Calculated properties

Ta2Co3Ni2 (space group C2/m) by DFT (r2SCAN) -> DOS at the Fermi level 0.62 per eV per atom
YBC (space group C2/m, #12) by DFT (r2SCAN) -> DOS at the Fermi level 0.21 per eV per atom
BaSrRhCu (space group R3m, #160) by r2SCAN+rVV10 -> DOS at the Fermi level 0.41 per eV per atom
Mg₃In₂Sn₆ (space group P1̄, #2) by DFT (r2SCAN) -> DOS at the Fermi level 0.43 per eV per atom
YMg₂Au₂ (space group P2₁/m, #11) by DFT (r2SCAN) -> DOS at the Fermi level 0.42 per eV per atom
Li₃NpSn₂S₆ (space group C2/m, #12) by DFT (r2SCAN) -> DOS at the Fermi level 0.31 per eV per atom
MnPd₉Zn₂ (space group P4/mmm, #123) by DFT (r2SCAN) -> DOS at the Fermi level 0.95 per eV per atom
Ca2ZrIr3 (space group P63/mmc) by DFT (r2SCAN) -> DOS at the Fermi level 0.81 per eV per atom
La₃Ga₃Ge₂ (space group Cmcm, #63) by DFT (r2SCAN) -> DOS at the Fermi level 0.50 per eV per atom
Sr3BiTe4 (space group I4/mmm) by r2SCAN+rVV10 -> DOS at the Fermi level 0.10 per eV per atom
Ag₂AuSn₄ (space group C2/m, #12) by DFT (r2SCAN) -> DOS at the Fermi level 0.36 per eV per atom
SrLaPd (space group C2/m, #12) by DFT (r2SCAN) -> DOS at the Fermi level 0.74 per eV per atom
Ta₄CTe₅ (space group C2/m, #12) by DFT (r2SCAN) -> DOS at the Fermi level 0.32 per eV per atom
TiV₂ (space group P6₃/mmc, #194) by DFT (r2SCAN) -> DOS at the Fermi level 1.42 per eV per atom
MgIn12Ga7 (space group R-3) by DFT (r2SCAN) -> DOS at the Fermi level 0.40 per eV per atom
Ba2CaMg9 (space group R-3m) by DFT (r2SCAN) -> DOS at the Fermi level 0.73 per eV per atom
Ni₂Al₅ (space group P6₃/mmc, #194) by DFT (r2SCAN) -> DOS at the Fermi level 0.40 per eV per atom
Eu₂Co₂GeC (space group Immm, #71) by DFT (r2SCAN) -> DOS at the Fermi level 0.74 per eV per atom
TiNiPd₆ (space group P4/mmm, #123) by DFT (r2SCAN) -> DOS at the Fermi level 0.68 per eV per atom
Ba2ZnGa3 (space group Cm) by DFT (r2SCAN) -> DOS at the Fermi level 0.51 per eV per atom
SrNi₃Sn₂ (space group P6₃/mmc, #194) by DFT (r2SCAN) -> DOS at the Fermi level 0.48 per eV per atom
SrNb₂Ir₂ (space group I4/mmm, #139) by DFT (r2SCAN) -> DOS at the Fermi level 0.52 per eV per atom
Fr4PtO4 (space group I4/m) by r2SCAN+rVV10 -> DOS at the Fermi level 0.36 per eV per atom
Sr₂CaAu₆ (space group P6/mmm, #191) by DFT (r2SCAN) -> DOS at the Fermi level 0.31 per eV per atom